1. zirconium nitride (ZrN) (space group Fm-3m, #225), (210) cleavage, cleavage across an interplanar gap of 1.03 Å, exposing Zr and N atoms on each side: RPBE on rescaled r2SCAN geometries (remark: not checked against measurements) relaxed work of separation (both faces together, in the 1×1 cell) 3.64 J/m², rigid work of separation (both faces together, unrelaxed) 4.39 J/m², peak traction (in rigid separation, estimated at r2SCAN's peak opening) 31.5 GPa
2. chlorine-passivated Si(100)-2×1 surface with one chlorine atom on each dimer atom, etch step Cl2(g) → Cl (on the site's neighbour Si) + Cl (on the site's own Si), with the surface's Si-Si parted (the first reaction of Cl2 near the Si-Si back bond of (*O)(*Si)(*SiCl)SiCl; O inserted in one of its back bonds), A_cell = 1.18 nm²: transition-state theory on HSE06-D3(BJ)//r2SCAN+rVV10 (remark: r2SCAN+rVV10 missed its lab check on barriers; another bond may react more easily) log10 of the rate of crossing the barrier in s⁻¹ (from the gas at 1 Torr, per free site, 25 °C) -7.7, log10 of the rate of crossing the barrier in s⁻¹ (from the gas at 1 Torr, per free site, 250 °C) -3.3, log10 of the rate of crossing the barrier in s⁻¹ (from the gas at 1 Torr, per free site, 600 °C) -0.8, log10 of the rate constant of crossing the barrier in s⁻¹ (from the adsorbed state, 25 °C) -1.1, log10 of the rate constant of crossing the barrier in s⁻¹ (from the adsorbed state, 250 °C) 4.4
3. Ge substituting for Ga near the Si3N4/GaN interfaces on both polar faces, 3.2 Å deep in GaN, interface 1, Ga-face (0001) GaN/Si3N4: TASK (remark: one site in one model; the same calculation in HSE06 missed its lab check) transition level above valence band of GaN (+1/-1) 3.05 eV
4. amorphous In-Zn oxide (In:Zn = 2:1), In atom (bonded to 6 O; 2.81 Å from the defect) at an O vacancy holding two H (charge +2; as one H on metal and a hydroxyl; the missing O was bonded to 1 In and 2 Zn; nearest metals Zn at 1.7 Å, In at 2.1 Å, Zn at 2.5 Å, In at 3.4 Å and In at 3.5 Å): LAK on r2SCAN geometries (remark: such values missed their lab check, which had only other elements; a learned potential made the glass) quadrupole coupling C_Q of ¹¹⁵In 166 MHz
5. bare β-Ga2O3 (010) surface, surface Ga atom (bonded to 3 O, and to Cl of the adsorbate; level with the adsorbate-free surface's top heavy atom; one of 2 alike) beside intact adsorbed HfCl4, θ = 0.73 nm⁻²: HSE06 ΔSCF on r2SCAN+rVV10 geometries (remark: its lab check passed, but had no case like this; the surface is metastable, as it has a lower form; its calibration, in a metal, may not carry over; at best metastable, as a reacted form is lower; a bond of the surface opens) core-level Ga 2p3/2 binding energy (from the vacuum level of the adsorbate-free surface, calibrated to one measured line) 1123.96 eV
6. amorphous In-Ga-Zn-O (In:Ga:Zn = 4:1:1), O atom (bonded to 2 In and 1 Ga; 3.01 Å from the defect) at an O vacancy with one H 4.0 Å away (charge -1; as H on metal; the missing O was bonded to 4 In; the metals nearest to the vacant site are In at 1.7 Å, In at 1.9 Å, In at 2.0 Å, Zn at 3.7 Å and Ga at 3.8 Å): LAK on r2SCAN geometries (remark: such values missed their lab check; a learned potential made the glass; metals trap two of the electrons, and in HSE06 such forms are almost never as stable as charge +1) quadrupole coupling C_Q of ¹⁷O 4.73 MHz
7. zinc-blende ZnSe, Au_{Zn} defect, most favourable atomic arrangement for each defect charge: DFT-r2SCAN (remark: not checked against measurements) transition level above valence band (0/-1) 0.52 eV, pressure coefficient of the transition level's height above the valence band (0/-1) 0 meV/GPa, pressure coefficient of the transition level's depth below the conduction band (0/-1) 66 meV/GPa; vs experimental value: ZnSe (F-43m): defect level above the valence band 550 meV (for Au, acceptor)
8. reaction 3 Al(CH3CH(CH2)CH3)3(g) + RhF6(g) → RhAl(s) + 2 AlF3(g) + 9 CH3C(CH2)CH3(g) + 9/2 H2(g): CCSD(T) with measured sublimation enthalpies and rev-vdW-DF2's formation energy of the solid reaction enthalpy at 298 K -15.05 eV
9. initially bare α-Al2O3(0001), after replacing 10.2 O per nm² by S, reaction O(surface) + H2S(g) → S(surface) + H2O(g), 1.37 nm² slab cell: RPBE//r2SCAN+rVV10 (remark: not checked against measurements; a rebuilt layer, which a real surface needn't reach) mean reaction energy (from zero up to this coverage) 0.54 eV, mean reaction energy (from 7.3 per nm² up to this coverage) 1.10 eV
10. hafnon (hafnium silicate), F_{O}–V_{Hf}, charge 0, spin 1/2, about C1 symmetry, nucleus: Hf with 8 O at 1.97 to 2.39 Å, 2.39 Å from the atom with the most spin: PBEsol on HSE06 geometries (remark: this charge is never the stable one; the isotropic part lacks core polarization) isotropic ¹⁷⁷Hf hyperfine coupling a -10.1 MHz, axial ¹⁷⁷Hf hyperfine coupling b (A∥ = a + 2b) -0.41 MHz
11. As vacancy with added Cl near the Al2O3/As-terminated In0.5Ga0.5As(001) interface, top interface Al2O3/In0.5Ga0.5As(001) with As termination, no. 1, 1.1 Å on the In0.5Ga0.5As side: TASK (remark: one site in one model; a metastable level in HSE06; the same calculation in HSE06 missed its lab check) transition level above valence band of In0.5Ga0.5As (+2/+1) 0.72 eV
12. Zr-O bond scission by aqueous HF2⁻ in Zr(OSiH3)2(OH)-OSiH3 (a model cluster for Zr silicate), explicit solvation by 3 extra H2O, etchant conc. 1 M, alternate mechanism to the lowest found, via initial addition of the new ligand to the metal: ωB97M-V/C-PCM//B3LYP-D4 (remark: this method missed its lab check; the metal has fewer neighbors than in many solids, so may react far more easily than its film; the metal may hold too few waters; ωB97M-V's barriers on metals are below measured ones; forms with a further bridge, which can be much lower, were left out) Gibbs energy barrier at 25 °C (largest rise from the reactants or any minimum reached first) 78.2 kJ/mol